Crystal	Case	Functional	B-Si distance at the transition state (a bond that the reaction forms) [Å]	H-Si distance at the transition state (a bond that the reaction forms) [Å]	B-H distance at the transition state (a bond that the reaction breaks) [Å]	Lower bound on the transition state's imaginary frequency [cm-1]
otherwise H-terminated Si(001)-(2×1) with rebonded SB steps	reaction BH3(g) → BH2* + H* (dissociative adsorption) at the two atoms of the upper terrace's last dimer (bare Si and bare Si), surface cell area 4.73 nm²	r2SCAN+rVV10	1.98	1.52	1.94	277